First-principles data

PBEsol gives a single Rh adatom on Os(0001) (remark: the same calculation in r2SCAN+rVV10 missed its lab check on metal adatoms) an atomic adsorption energy with respect to the isolated atom (negative means binding) of -6.136 eV.

RPBE gives a single Ir atom adsorbed on Re(0001) (remark: the same calculation in r2SCAN+rVV10 missed its lab check on metal adatoms) an atomic adsorption energy with respect to the isolated atom (negative means binding) of -6.064 eV.

r2SCAN+rVV10 gives a single Pt adatom on one layer of pseudomorphic Ru on Pt(111) (remark: this method missed its lab check on metal adatoms; the program warned about an electronic state; the slab's magnetism may be an artefact; the added element's arrangement is assumed) an atomic adsorption energy with respect to the isolated atom (negative means binding) of -6.339 eV.

r2SCAN+rVV10 gives a single Pd adatom on Ta(100) (remark: this method missed its lab check on metal adatoms) an atomic adsorption energy with respect to the isolated atom (negative means binding) of -5.696 eV.

r2SCAN+rVV10 gives a single Si adatom on diamond(111):H with every top C atom bearing one H (remark: not checked against measurements) an atomic adsorption energy with respect to the isolated atom (negative means binding) of -0.535 eV.

rev-vdW-DF2 predicts that a single F adatom on bare GaAs(110) (remark: not checked against measurements) has an atomic adsorption energy with respect to the isolated atom (negative means binding) of -3.923 eV.

r2SCAN+rVV10 gives an adsorbed W monomer on Cu(111) with a quarter monolayer of W alloyed into the top layer (remark: this method missed its lab check on metal adatoms; the adatom is metastable, as it's lower once it enters or rearranges the surface; the adatom is partly embedded, or the surface buckles under it; the added element's arrangement is assumed) an atomic adsorption energy with respect to the isolated atom (negative means binding) of -5.350 eV.

RPBE predicts that a single Co adatom on Mo(110) with Cu in a quarter of its top layer (remark: the same calculation in r2SCAN+rVV10 missed its lab check on metal adatoms; functionals disagree on its spin; the added element's arrangement is assumed) has an atomic adsorption energy with respect to the isolated atom (negative means binding) of -3.796 eV.

RPBE predicts that a single Cr atom adsorbed on Ir(100) (remark: the same calculation in r2SCAN+rVV10 missed its lab check on metal adatoms; functionals disagree on its spin) has an atomic adsorption energy with respect to the isolated atom (negative means binding) of -3.744 eV.

PBEsol gives a single Zr atom adsorbed on Rh(100) (remark: the same calculation in r2SCAN+rVV10 missed its lab check on metal adatoms) an atomic adsorption energy with respect to the isolated atom (negative means binding) of -8.686 eV.

r2SCAN+rVV10 gives a single Pb adatom on Ru(0001), with a full layer of H in fcc hollows (remark: this method missed its lab check on metal adatoms) an atomic adsorption energy with respect to the isolated atom (negative means binding) of -3.144 eV.

PBEsol predicts that a single C atom adsorbed on Zn(0001) (remark: not checked against measurements; the adatom is partly embedded, or the surface buckles under it) has an atomic adsorption energy with respect to the isolated atom (negative means binding) of -5.000 eV.

PBEsol predicts that a single F atom adsorbed on monolayer 1T-HfS₂ (remark: not checked against measurements) has an atomic adsorption energy with respect to the isolated atom (negative means binding) of -3.093 eV.

PBEsol predicts that a single Pd adatom on W(100) (remark: the same calculation in r2SCAN+rVV10 missed its lab check on metal adatoms) has an atomic adsorption energy with respect to the isolated atom (negative means binding) of -5.312 eV.

PBEsol predicts that a single S atom adsorbed on Al(100) (remark: not checked against measurements) has an atomic adsorption energy with respect to the isolated atom (negative means binding) of -5.174 eV.

RPBE predicts that a single Hf atom adsorbed on Mg(0001) (remark: the same calculation in r2SCAN+rVV10 missed its lab check on metal adatoms; the adatom is partly embedded, or the surface buckles under it) has an atomic adsorption energy with respect to the isolated atom (negative means binding) of -2.183 eV.

rev-vdW-DF2 predicts that an isolated Cr atom on Cl–Si(111) with one Cl bonded to every outermost Si atom (remark: the same calculation in r2SCAN+rVV10 missed its lab check on metal adatoms; the adatom is metastable, as it's lower once it enters or rearranges the surface) has an atomic adsorption energy with respect to the isolated atom (negative means binding) of -1.781 eV.

r2SCAN+rVV10 predicts that a single Na adatom on uncoated TaC(100) (remark: this method missed its lab check on metal adatoms) has an atomic adsorption energy with respect to the isolated atom (negative means binding) of -1.266 eV.

r2SCAN+rVV10 predicts that a single N atom adsorbed on Hf(0001) (remark: not checked against measurements; the slab's magnetism may be an artefact) has an atomic adsorption energy with respect to the isolated atom (negative means binding) of -8.125 eV.

rev-vdW-DF2 gives a single Cr atom adsorbed on monolayer 1T-ZrS₂ (remark: the same calculation in r2SCAN+rVV10 missed its lab check on metal adatoms; a closer site of lower spin may have been missed) an atomic adsorption energy with respect to the isolated atom (negative means binding) of -3.064 eV.

RPBE predicts that a single Pb atom adsorbed on Au(100) (remark: the same calculation in r2SCAN+rVV10 missed its lab check on metal adatoms) has an atomic adsorption energy with respect to the isolated atom (negative means binding) of -3.205 eV.

r2SCAN+rVV10 predicts that an isolated Ir adatom on monolayer MoS₂ under 3% biaxial tensile strain (remark: this method missed its lab check on metal adatoms) has an atomic adsorption energy with respect to the isolated atom (negative means binding) of -3.389 eV.

PBEsol predicts that a single Re adatom on bare α-quartz SiO2(0001), closed by siloxane bridges (remark: the same calculation in r2SCAN+rVV10 missed its lab check on metal adatoms; a lower site may have been missed; the adatom is metastable, as it's lower once it enters or rearranges the surface) has an atomic adsorption energy with respect to the isolated atom (negative means binding) of -0.033 eV.

r2SCAN+rVV10 gives a single Ir adatom on monolayer h-BN under 3% of biaxial tension (remark: this method missed its lab check on metal adatoms; functionals disagree on its spin) an atomic adsorption energy with respect to the isolated atom (negative means binding) of -1.248 eV.